First-principles data

PBE0-D3(BJ)//ωB97X-D3(BJ) run on gas-phase dissociative ionization e⁻ + SiCl3(dmp) → SiCl2(dmp) + Cl⁺ + 2 e⁻, dmp: 3-dimethylaminopropyl (remark: not checked against measurements) finished: minimum energy thermochemically required for the reaction at 0 K = 17.35 eV
ωB97M-V//ωB97X-D3(BJ) run on gas-phase dissociative ionization e⁻ + Mo(iPrCp)2H2 → Mo(iPrCp)H2⁺ (rearranged) + iPrCp + 2 e⁻ (remark: not checked against measurements) finished: minimum energy thermochemically required for the reaction at 0 K = 11.28 eV
ωB97M-V//ωB97X-D3(BJ) run on the gas-phase dissociative ionization e⁻ + PH2(NHMe) → PH2⁺ + NHMe + 2 e⁻ (remark: not checked against measurements) finished: minimum energy thermochemically required for the reaction at 0 K = 12.77 eV
PBE0-D3(BJ)//ωB97X-D3(BJ) run on dissociative ionization of gas-phase CClBr by electron impact to give CBr⁺ + Cl + 2e⁻ finished: minimum energy thermochemically required for the reaction at 0 K = 12.34 eV